First-principles data

Al2Ge2S7 (space group #44)
functional: r2SCAN+rVV10
bulk modulus: 35 GPa

Sc8OsIr7 (space group Pm-3m)
functional: r2SCAN
bulk modulus: 181 GPa

Ta2AsTe (space group #187)
functional: r2SCAN+rVV10
bulk modulus: 161 GPa

Zn2CuSr (space group #63)
functional: r2SCAN
bulk modulus: 49 GPa

InAl3O6 (space group Pna21)
functional: r2SCAN
bulk modulus: 170 GPa

Rh3Pt4PbO8 (space group #166)
functional: r2SCAN
bulk modulus: 188 GPa

Cs2TiO3 (space group Cmce)
functional: r2SCAN
bulk modulus: 30 GPa

VThN3 (space group #15)
functional: r2SCAN
bulk modulus: 136 GPa

Y2Lu2C3 (space group #199)
functional: r2SCAN
bulk modulus: 84 GPa

Sr3LaAgMn2O9 (space group I4mm)
functional: r2SCAN+U
bulk modulus: 135 GPa

ThPbTeO6 (space group #19)
functional: PBEsol
bulk modulus: 119 GPa

GeSiSe4 (space group #82)
functional: r2SCAN+rVV10
bulk modulus: 25 GPa

OF2 (space group Aea2)
functional: r2SCAN+rVV10
bulk modulus: 9 GPa

Cu2CmBS4 (space group P3121)
functional: r2SCAN
bulk modulus: 91 GPa

CuWMoO7 (space group C2)
functional: r2SCAN
bulk modulus: 93 GPa

Ga4NiCu9Li2S16 (space group #6)
functional: r2SCAN
bulk modulus: 76 GPa

W3ZrO8 (space group #221)
functional: r2SCAN+U
bulk modulus: 292 GPa

AlZn3Se4 (space group #215)
functional: r2SCAN
bulk modulus: 46 GPa

AlCu3S4 (space group #121)
functional: r2SCAN
bulk modulus: 89 GPa

Pd2Na4O (space group #15)
functional: PBEsol
bulk modulus: 54 GPa

half-Heusler FeVSb
functional: r2SCAN
bulk modulus: 66 GPa

Mg4SrBaN4 (space group #164)
functional: r2SCAN
bulk modulus: 97 GPa

Sc3LiSe4 (space group #139)
functional: r2SCAN
bulk modulus: 76 GPa

AlHgSbTe (space group #160)
functional: r2SCAN
bulk modulus: 47 GPa

BeNiO2 (space group Fdd2)
functional: r2SCAN+U
bulk modulus: 172 GPa

Mo3WBi12Te2O36 (space group #1)
functional: r2SCAN
bulk modulus: 70 GPa

AlGa9Zn2SiAs2Te11Se2 (space group #1)
functional: r2SCAN+rVV10
bulk modulus: 32 GPa

CaScHg2 (space group Fm-3m)
functional: r2SCAN
bulk modulus: 62 GPa

Al2CaGeO6 (space group #14)
functional: r2SCAN
bulk modulus: 142 GPa

orthorhombic MgGeN2 (space group #33)
functional: r2SCAN+rVV10
bulk modulus: 165 GPa

La3TaO7 (space group Pnma)
functional: r2SCAN
bulk modulus: 111 GPa

InAl4As5 (space group I-4m2)
functional: r2SCAN+rVV10
bulk modulus: 74 GPa